Computed values

crystal; symmetry; system; theory; result
In2O3; Ia-3; bixbyite-type structure, in shear on (011) along [1-11], other stresses relaxed; DFT-PBEsol; "true shear stress τ at γ = 21% 11.2 GPa; true shear stress τ at γ = 24.5% 11.9 GPa; true shear stress τ at γ = 28% 11.6 GPa"
CdTe; F-43m; in shear on (111) along [-1-12], other stresses relaxed; RPBE; "true shear stress τ at γ = 21% 2.47 GPa; true shear stress τ at γ = 24.5% 2.86 GPa"